Simulation summary

When a slab model of the (10-10) surface of potassium cobalt chloride (KCoCl<sub>3</sub>) (≈12-Å-thick layer, indices in the ordered crystal's lattice basis) is calculated with r2SCAN, the conduction band minimum below the vacuum level is 4.05 eV.

We ran r²SCAN+SOC on a (100)-oriented MgPb<sub>2</sub>SSe<sub>2</sub> surface (No. 44) (film thickness 8.1 Å) and found that its conduction band minimum below the vacuum level is 3.53 eV.

We ran HSE06 on a (100)-oriented In<sub>3</sub>AsSSe<sub>2</sub> surface (No. 31) (film thickness 8.2 Å) and found that its conduction band minimum below the vacuum level is 4.21 eV.

We ran HSE06 on the (001) surface of calcium chromium nitride (Ca<sub>3</sub>CrN<sub>3</sub>) (No. 63) (film thickness 5.0 Å) and found that its conduction band minimum below the vacuum level is 2.18 eV.

When a (100)-oriented ordered In<sub>0.8</sub>Ga<sub>0.2</sub>As surface (No. 82) (film thickness 19.0 Å) is calculated with HSEsol, the conduction band minimum below the vacuum level is 3.79 eV.

When the (001) surface of Li3Ba2TaN4 (C2/c) (4.8 Å film) is calculated with r2SCAN, the conduction band minimum below the vacuum level is 0.88 eV.

When the (11-20) surface of radium cadmium phosphide (RaCd<sub>2</sub>P<sub>2</sub>) (No. 164) (film thickness 8.8 Å) is calculated with r²SCAN+SOC, the conduction band minimum below the vacuum level is 2.93 eV.

When the (10-11) surface of CsNa<sub>2</sub>Bi intermetallic (No. 164) (film thickness 8.9 Å) is calculated with sX-LDA, the conduction band minimum below the vacuum level is 2.66 eV.

When the (100) surface of Ga5P4As (I-4m2) (3.9 Å film) is calculated with HSE06, the conduction band minimum below the vacuum level is 3.39 eV.

When the (11-20) surface of Pb2SnSTe2 (P3m1) (4.4 Å film) is calculated with HISS, the conduction band minimum below the vacuum level is 3.35 eV.

When the (100) surface of lead oxide (PbO<sub>2</sub>) (No. 62) (film thickness 12.2 Å) is calculated with HSE06 (remark: doubtful: this k-mesh is coarse for a metal), the conduction band minimum below the vacuum level is 7.16 eV.

When a sheet of AgGaP2S6 (C2) (2 layers) is calculated with r²SCAN+D3(BJ), the conduction band minimum below the vacuum level is 4.44 eV.

When a (010)-oriented honeycomb Li<sub>2</sub>IrO<sub>3</sub> surface (film thickness 12.6 Å) is calculated with HSE06 (remark: doubtful: this k-mesh is coarse for a metal), the conduction band minimum below the vacuum level is 5.02 eV.

We ran r²SCAN+D3(BJ)+SOC on the (010) surface of Ge2Si5C (Cm) (3.7 Å film) and found that its conduction band minimum below the vacuum level is 4.59 eV.

We ran r2SCAN on a (101)-oriented scheelite CaWO<sub>4</sub> surface (film thickness 9.5 Å) and found that its conduction band minimum below the vacuum level is 1.66 eV.

When the (001) surface of PrAsO4 (I41/a) (5.7 Å film) is calculated with r2SCAN (remark: doubtful: the cell isn't fully relaxed), the conduction band minimum below the vacuum level is 4.87 eV.

We ran HSE06 on a sheet of AlSiTe (R-3m) (2 layers) and found that its conduction band minimum below the vacuum level is 3.24 eV.

When the (100) surface of cadmium tin oxide (CdSnO<sub>3</sub>) (No. 62) (film thickness 8.4 Å) is calculated with r2SCAN, the conduction band minimum below the vacuum level is 5.24 eV.

We ran r2SCAN on a (110)-oriented Al<sub>2</sub>AsBi surface (No. 122) (film thickness 6.4 Å) and found that its conduction band minimum below the vacuum level is 4.77 eV.

We ran vdW-DF3-opt2 on the (11-20) surface of rubidium lithium cobalt chloride (Rb<sub>2</sub>LiCoCl<sub>6</sub>) (No. 164) (film thickness 13.7 Å) and found that its conduction band minimum below the vacuum level is 5.02 eV.

We ran r2SCAN on the (10-10) surface of rubidium lithium rhodium bromide (Rb<sub>2</sub>LiRhBr<sub>6</sub>) (No. 164) (film thickness 6.3 Å) and found that its conduction band minimum below the vacuum level is 3.71 eV.

We ran HISS on a slab model of the (100) surface of barium aluminum sulfide (BaAl<sub>2</sub>S<sub>4</sub>) (roughly 8 angstroms thick, using the ordered phase's crystallographic axes, outermost sulfur atoms replaced by oxygen) and found that its conduction band minimum below the vacuum level is 1.99 eV.

We ran LDA on the (11-20) surface of InGa4NAs4 (R3m) (5.9 Å film) and found that its conduction band minimum below the vacuum level is 4.63 eV.

We ran HSE06 on a (10-10)-oriented SrSiV<sub>2</sub>O<sub>8</sub> surface (No. 147) (film thickness 9.2 Å) and found that its conduction band minimum below the vacuum level is 5.02 eV.